Simulation summary

titanium disilicide (TiSi2) (Fddd), migration of the oxygen interstitial, a < b < c setting, along [100], where transport is fastest, in 1 bar O2, extrapolated from the dilute limit with compound formation ignored by r2SCAN + harmonic transition-state theory (remark: not checked against measurements; reaching this path from the most stable site may cost more; beyond the dilute limit, so only a formal value) → log₁₀[Φ/(atoms m⁻¹ s⁻¹)] at 100 °C 24.6, log₁₀[Φ/(atoms m⁻¹ s⁻¹)] at 400 °C 21.5, log₁₀[Φ/(atoms m⁻¹ s⁻¹)] at 800 °C 20.2
AlOs (Pm-3m), migration of the chlorine interstitial, p(Cl2) = 1 bar, dilute-solution approximation, compound formation neglected by r2SCAN+rVV10 + harmonic transition-state theory on rescaled r2SCAN geometries and vibrations (remark: not checked against measurements; the small cell strains the saddle, raising its energy; the barrier differs much at the rougher settings that chose the path) → log₁₀[Φ/(atoms m⁻¹ s⁻¹)] at 100 °C -75.9, log₁₀[Φ/(atoms m⁻¹ s⁻¹)] at 400 °C -34.2, log₁₀[Φ/(atoms m⁻¹ s⁻¹)] at 800 °C -14.8
AlTiN2 (I4_1/amd), migration of the fluorine interstitial, kick-out configuration with F in place of N at the energy minimum, transport along the fastest axis [001], 1 bar F2 atmosphere, hypothetical dilute solution with no compound forming by RPBE + harmonic transition-state theory on rescaled r2SCAN geometries and vibrations (remark: not checked against measurements; reaching this path from the most stable site may cost more) → log₁₀[Φ/(atoms m⁻¹ s⁻¹)] at 100 °C -23.6, log₁₀[Φ/(atoms m⁻¹ s⁻¹)] at 400 °C -5.4, log₁₀[Φ/(atoms m⁻¹ s⁻¹)] at 800 °C 3.3
Al3Sc (Pm-3m), Cl migration by the interstitial mechanism, under 1 bar of Cl2, as if the solution stayed dilute and no compound formed by RPBE + harmonic transition-state theory on rescaled r2SCAN geometries and vibrations (remark: not checked against measurements) → log₁₀[Φ/(atoms m⁻¹ s⁻¹)] at 100 °C -34.8, log₁₀[Φ/(atoms m⁻¹ s⁻¹)] at 400 °C -11.3, log₁₀[Φ/(atoms m⁻¹ s⁻¹)] at 800 °C -0.3
ruthenium monoaluminide (RuAl) (Pm-3m), migration of the boron interstitial, P_B2H6 = P_H2 = 1 bar, hypothetical dilute solution with compound formation suppressed by r2SCAN + harmonic transition-state theory (remark: not checked against measurements) → log₁₀[Φ/(atoms m⁻¹ s⁻¹)] at 100 °C -1.1
tantalum heminitride (Ta2N) (P-31m), migration of the oxygen interstitial, direction of maximum diffusivity, lying in (001), in 1 bar H2O + 1 bar H2, extrapolated from the dilute limit ignoring compound formation by PBEsol + harmonic transition-state theory on rescaled r2SCAN geometries and vibrations (remark: not checked against measurements) → log₁₀[Φ/(atoms m⁻¹ s⁻¹)] at 100 °C -8.5, log₁₀[Φ/(atoms m⁻¹ s⁻¹)] at 400 °C 4.1, log₁₀[Φ/(atoms m⁻¹ s⁻¹)] at 800 °C 10.1
titanium(III) nitride (TiN) (Fm-3m), migration of the oxygen interstitial, p(O2) = 1 bar, dilute-solution approximation, compound formation neglected by r2SCAN+rVV10 + harmonic transition-state theory on rescaled r2SCAN geometries and vibrations (remark: not checked against measurements) → log₁₀[Φ/(atoms m⁻¹ s⁻¹)] at 100 °C -26.2, log₁₀[Φ/(atoms m⁻¹ s⁻¹)] at 400 °C -6.5, log₁₀[Φ/(atoms m⁻¹ s⁻¹)] at 800 °C 2.7
NiSi (Pnma), F migration by the interstitial mechanism, on the way F takes a site of Si and pushes that atom out, in the fastest direction, along [010], under 1 bar of F2, as if the solution stayed dilute and no compound formed by r2SCAN+rVV10 + harmonic transition-state theory on rescaled r2SCAN geometries and vibrations (remark: not checked against measurements) → log₁₀[Φ/(atoms m⁻¹ s⁻¹)] at 100 °C 1.7, log₁₀[Φ/(atoms m⁻¹ s⁻¹)] at 400 °C 9.0, log₁₀[Φ/(atoms m⁻¹ s⁻¹)] at 800 °C 12.5
wolfram (W) (Im-3m), migration of the sulfur interstitial, P_H2S = P_H2 = 1 bar, hypothetical dilute solution with compound formation suppressed by r2SCAN+rVV10 + harmonic transition-state theory on rescaled r2SCAN geometries and vibrations (remark: not checked against measurements; the barrier differs much at the rougher settings that chose the path) → log₁₀[Φ/(atoms m⁻¹ s⁻¹)] at 100 °C -67.4, log₁₀[Φ/(atoms m⁻¹ s⁻¹)] at 400 °C -28.8, log₁₀[Φ/(atoms m⁻¹ s⁻¹)] at 800 °C -10.8
Ta (Im-3m), H migration by the interstitial mechanism, no tunneling, under 1 bar of H2, as if the solution stayed dilute and no compound formed by r2SCAN+rVV10 + harmonic transition-state theory on rescaled r2SCAN geometries and vibrations (remark: the same calculation in r2SCAN missed its lab check on activation energies; beyond the dilute limit, so only a formal value) → log₁₀[Φ/(atoms m⁻¹ s⁻¹)] at 100 °C 23.1, log₁₀[Φ/(atoms m⁻¹ s⁻¹)] at 400 °C 21.4, log₁₀[Φ/(atoms m⁻¹ s⁻¹)] at 800 °C 20.6
AlMo3 (Pm-3n), migration of the chlorine interstitial, P_HCl = P_H2 = 1 bar, hypothetical dilute solution with compound formation suppressed by PBEsol + harmonic transition-state theory on rescaled r2SCAN geometries and vibrations (remark: not checked against measurements) → log₁₀[Φ/(atoms m⁻¹ s⁻¹)] at 100 °C -81.5, log₁₀[Φ/(atoms m⁻¹ s⁻¹)] at 400 °C -37.6, log₁₀[Φ/(atoms m⁻¹ s⁻¹)] at 800 °C -17.1
titanium monoaluminide (TiAl) (P4/mmm), migration of the sulfur interstitial, along the fastest direction [001], p(S2) = 1 bar, assuming a dilute solution and no compound formation by r2SCAN + harmonic transition-state theory (remark: not checked against measurements; run without spin, though r2SCAN would give the crystal moments) → log₁₀[Φ/(atoms m⁻¹ s⁻¹)] at 100 °C -7.0, log₁₀[Φ/(atoms m⁻¹ s⁻¹)] at 400 °C 4.1, log₁₀[Φ/(atoms m⁻¹ s⁻¹)] at 800 °C 9.3
Pt (Fm-3m), N migration by the interstitial mechanism, under 1 bar of N2, as if the solution stayed dilute and no compound formed by r2SCAN + harmonic transition-state theory (remark: this method missed its lab check on diffusivities; run without spin, though r2SCAN would give the crystal moments) → log₁₀[Φ/(atoms m⁻¹ s⁻¹)] at 100 °C -32.7, log₁₀[Φ/(atoms m⁻¹ s⁻¹)] at 400 °C -10.0, log₁₀[Φ/(atoms m⁻¹ s⁻¹)] at 800 °C 0.6
Ru2Al3 (I4/mmm), O migration by the interstitial mechanism, in the fastest direction, within the (001) plane, under 1 bar each of H2O and H2, as if the solution stayed dilute and no compound formed by r2SCAN+rVV10 + harmonic transition-state theory on rescaled r2SCAN geometries and vibrations (remark: not checked against measurements) → log₁₀[Φ/(atoms m⁻¹ s⁻¹)] at 100 °C 1.9, log₁₀[Φ/(atoms m⁻¹ s⁻¹)] at 400 °C 10.2, log₁₀[Φ/(atoms m⁻¹ s⁻¹)] at 800 °C 14.1
rhodium monosilicide (RhSi) (Pnma), migration of the boron interstitial, B2H6/H2 atmosphere with 1 bar of each gas, along the fastest direction [100], extrapolated from the dilute regime assuming no compound forms by PBEsol + harmonic transition-state theory on rescaled r2SCAN geometries and vibrations (remark: not checked against measurements) → log₁₀[Φ/(atoms m⁻¹ s⁻¹)] at 100 °C -3.5, log₁₀[Φ/(atoms m⁻¹ s⁻¹)] at 400 °C 10.4
tantalum(III) nitride (TaN) (P-62m), migration of the hydrogen interstitial, direction of maximum diffusivity [001], in H2 at 1 bar, extrapolated from infinite dilution, quantum tunneling and compound phases not considered by PBEsol + harmonic transition-state theory on rescaled r2SCAN geometries and vibrations (remark: not checked against measurements) → log₁₀[Φ/(atoms m⁻¹ s⁻¹)] at 100 °C -21.8, log₁₀[Φ/(atoms m⁻¹ s⁻¹)] at 400 °C -3.4, log₁₀[Φ/(atoms m⁻¹ s⁻¹)] at 800 °C 5.1
NiAl (Pm-3m), O migration by the interstitial mechanism, under 1 bar of O2, as if the solution stayed dilute and no compound formed by PBEsol + harmonic transition-state theory on rescaled r2SCAN geometries and vibrations (remark: not checked against measurements; rough, as the barrier is comparable to kT; beyond the dilute limit, so only a formal value) → log₁₀[Φ/(atoms m⁻¹ s⁻¹)] at 100 °C 24.4, log₁₀[Φ/(atoms m⁻¹ s⁻¹)] at 400 °C 21.4, log₁₀[Φ/(atoms m⁻¹ s⁻¹)] at 800 °C 20.0
TiC (Fm-3m), B migration by the interstitial mechanism, under 1 bar each of B2H6 and H2, as if the solution stayed dilute and no compound formed by r2SCAN+rVV10 + harmonic transition-state theory on rescaled r2SCAN geometries and vibrations (remark: not checked against measurements) → log₁₀[Φ/(atoms m⁻¹ s⁻¹)] at 100 °C -15.1, log₁₀[Φ/(atoms m⁻¹ s⁻¹)] at 400 °C 3.9, log₁₀[Φ/(atoms m⁻¹ s⁻¹)] at 800 °C 12.9
molybdenum (Mo) (Im-3m), migration of the carbon interstitial, P_CH4 = P_H2 = 1 bar, hypothetical dilute solution with compound formation suppressed by RPBE + harmonic transition-state theory on rescaled r2SCAN geometries and vibrations (remark: the same calculation in r2SCAN missed its lab check on diffusivities) → log₁₀[Φ/(atoms m⁻¹ s⁻¹)] at 100 °C -20.8, log₁₀[Φ/(atoms m⁻¹ s⁻¹)] at 400 °C 0.9, log₁₀[Φ/(atoms m⁻¹ s⁻¹)] at 800 °C 11.2
aluminium (Al) (Fm-3m), migration of the fluorine interstitial, P_HF = P_H2 = 1 bar, hypothetical dilute solution with compound formation suppressed by r2SCAN+rVV10 + harmonic transition-state theory on rescaled r2SCAN geometries and vibrations (remark: not checked against measurements) → log₁₀[Φ/(atoms m⁻¹ s⁻¹)] at 100 °C 2.9, log₁₀[Φ/(atoms m⁻¹ s⁻¹)] at 400 °C 9.7, log₁₀[Φ/(atoms m⁻¹ s⁻¹)] at 800 °C 13.0
gold dialuminide (AuAl2) (Fm-3m), migration of the chlorine interstitial, P_HCl = P_H2 = 1 bar, hypothetical dilute solution with compound formation suppressed by RPBE + harmonic transition-state theory on rescaled r2SCAN geometries and vibrations (remark: not checked against measurements; the barrier differs much at the rougher settings that chose the path; reaching this path from the most stable site may cost more) → log₁₀[Φ/(atoms m⁻¹ s⁻¹)] at 100 °C -30.9, log₁₀[Φ/(atoms m⁻¹ s⁻¹)] at 400 °C -9.3, log₁₀[Φ/(atoms m⁻¹ s⁻¹)] at 800 °C 0.8
Co (Fm-3m), N migration by the interstitial mechanism, ferromagnetic, under 1 bar each of NH3 and H2, as if the solution stayed dilute and no compound formed by PBEsol + harmonic transition-state theory on rescaled RPBE geometries and vibrations (remark: the same calculation in RPBE missed its lab check on diffusivities; beyond the dilute limit, so only a formal value) → log₁₀[Φ/(atoms m⁻¹ s⁻¹)] at 800 °C 13.3
rhodium aluminide (RhAl) (Pm-3m), migration of the chlorine interstitial, p(Cl2) = 1 bar, dilute-solution approximation, compound formation neglected by PBEsol + harmonic transition-state theory on rescaled r2SCAN geometries and vibrations (remark: not checked against measurements; the small cell strains the interstitial, raising its energy; the small cell strains the saddle, raising its energy) → log₁₀[Φ/(atoms m⁻¹ s⁻¹)] at 100 °C -78.1, log₁₀[Φ/(atoms m⁻¹ s⁻¹)] at 400 °C -35.4, log₁₀[Φ/(atoms m⁻¹ s⁻¹)] at 800 °C -15.5
vanadium metal (V) (Im-3m), migration of the hydrogen interstitial, tunneling neglected, 1 bar H2, assuming a dilute solution and no compound formation by RPBE + harmonic transition-state theory on rescaled r2SCAN geometries and vibrations (remark: the same calculation in r2SCAN missed its lab check on activation energies; run without spin, though r2SCAN would give the crystal moments; rough, as the barrier is comparable to kT; beyond the dilute limit, so only a formal value) → log₁₀[Φ/(atoms m⁻¹ s⁻¹)] at 100 °C 20.5, log₁₀[Φ/(atoms m⁻¹ s⁻¹)] at 400 °C 20.0
IrSi (Pnma), N migration by the interstitial mechanism, in the fastest direction, along [010], under 1 bar of N2, as if the solution stayed dilute and no compound formed by r2SCAN + harmonic transition-state theory (remark: not checked against measurements; reaching this path from the most stable site may cost more) → log₁₀[Φ/(atoms m⁻¹ s⁻¹)] at 100 °C -22.9, log₁₀[Φ/(atoms m⁻¹ s⁻¹)] at 400 °C -4.8, log₁₀[Φ/(atoms m⁻¹ s⁻¹)] at 800 °C 3.6
dipalladium silicide (Pd2Si) (P-62m), migration of the oxygen interstitial, along the fastest direction [001], p(O2) = 1 bar, assuming a dilute solution and no compound formation by r2SCAN+rVV10 + harmonic transition-state theory on rescaled r2SCAN geometries and vibrations (remark: not checked against measurements; one saddle of the network is mostly a move of host atoms, with an assumed prefactor; reaching this path from the most stable site may cost more; beyond the dilute limit, so only a formal value) → log₁₀[Φ/(atoms m⁻¹ s⁻¹)] at 100 °C 11.2, log₁₀[Φ/(atoms m⁻¹ s⁻¹)] at 400 °C 14.3, log₁₀[Φ/(atoms m⁻¹ s⁻¹)] at 800 °C 15.8
tungsten hemicarbide (W2C) (P-31m), migration of the hydrogen interstitial, without tunneling correction, along the fastest diffusion direction, parallel to the (001) plane, p(H2) = 1 bar, dilute-solution approximation, compound formation ignored by PBEsol + harmonic transition-state theory on rescaled r2SCAN geometries and vibrations (remark: not checked against measurements; reaching this path from the most stable site may cost more) → log₁₀[Φ/(atoms m⁻¹ s⁻¹)] at 100 °C 7.5, log₁₀[Φ/(atoms m⁻¹ s⁻¹)] at 400 °C 12.5, log₁₀[Φ/(atoms m⁻¹ s⁻¹)] at 800 °C 14.9
zirconium (Zr) (P6_3/mmc), migration of the oxygen interstitial, fast-diffusion direction, little anisotropy, 1 bar O2 atmosphere, dilute-limit model excluding compound formation by r2SCAN + harmonic transition-state theory (remark: this method missed its lab check on diffusivities; beyond the dilute limit, so only a formal value) → log₁₀[Φ/(atoms m⁻¹ s⁻¹)] at 100 °C 71.8, log₁₀[Φ/(atoms m⁻¹ s⁻¹)] at 400 °C 47.8, log₁₀[Φ/(atoms m⁻¹ s⁻¹)] at 800 °C 36.7
copper dialuminide (CuAl2) (I4/mcm), migration of the sulfur interstitial, H2S/H2 atmosphere with 1 bar of each gas, along the fastest direction [001], extrapolated from the dilute regime assuming no compound forms by r2SCAN + harmonic transition-state theory (remark: not checked against measurements) → log₁₀[Φ/(atoms m⁻¹ s⁻¹)] at 100 °C -5.0, log₁₀[Φ/(atoms m⁻¹ s⁻¹)] at 400 °C 6.1, log₁₀[Φ/(atoms m⁻¹ s⁻¹)] at 800 °C 11.4
molybdenum monocarbide (MoC) (P-6m2), migration of the hydrogen interstitial, direction of maximum diffusivity [001], in H2 at 1 bar, extrapolated from infinite dilution, quantum tunneling and compound phases not considered by r2SCAN + harmonic transition-state theory (remark: not checked against measurements; the barrier along one axis is at rougher settings; one hop wasn't confirmed by a DFT saddle, so a barrier may be higher) → log₁₀[Φ/(atoms m⁻¹ s⁻¹)] at 100 °C 4.9, log₁₀[Φ/(atoms m⁻¹ s⁻¹)] at 400 °C 11.4, log₁₀[Φ/(atoms m⁻¹ s⁻¹)] at 800 °C 14.4
trinickel silicide (Ni3Si) (Pm-3m), migration of the boron interstitial, P_B2H6 = P_H2 = 1 bar, hypothetical dilute solution with compound formation suppressed by r2SCAN + harmonic transition-state theory (remark: not checked against measurements; beyond the dilute limit, so only a formal value) → log₁₀[Φ/(atoms m⁻¹ s⁻¹)] at 800 °C 17.0
Cu (Fm-3m), I migration by the interstitial mechanism, at rest I takes a site of Cu and pushes that atom out, under 1 bar each of HI and H2, as if the solution stayed dilute and no compound formed by RPBE + harmonic transition-state theory on rescaled r2SCAN geometries and vibrations (remark: not checked against measurements; the small cell strains the interstitial, raising its energy; the small cell strains the saddle, raising its energy) → log₁₀[Φ/(atoms m⁻¹ s⁻¹)] at 100 °C -71.5, log₁₀[Φ/(atoms m⁻¹ s⁻¹)] at 400 °C -31.8, log₁₀[Φ/(atoms m⁻¹ s⁻¹)] at 800 °C -13.3